Simulation summary

* zinc-blende Si₀.₅Ge₀.₅, P_Ge-P_Ge pair, alloy in an ordered configuration: HSE06 (remark: P_Ge–P_Ge(0) can rearrange into a lower defect; P_Ge–P_Ge can rearrange into a lower defect; shallow levels aren't counted) lowest charge at which the defect is stable 0 e
* α-aluminium oxide, C_Al-Oᵢ pair: HSE06 (remark: C_Al–O_i(-7) is lower with its parts further apart; the host may rearrange around C_Al–O_i(-7); some electrons of C_Al–O_i(-7) may be the host's own; C_Al–O_i(-7) may not be converged; shallow levels aren't counted) lowest charge at which the defect is stable -7 e
* cubic zinc(II) selenide, Cl_Se-Cl_Se pair: HSE06 (remark: the host may rearrange around Cl_Se–Cl_Se(0); shallow levels aren't counted) lowest charge at which the defect is stable 0 e
* alpha-quartz silicon dioxide, Zr_Si-Fᵢ pair: HSE06 (remark: Zr_Si–F_i can rearrange into a lower defect; shallow levels aren't counted) lowest charge at which the defect is stable -1 e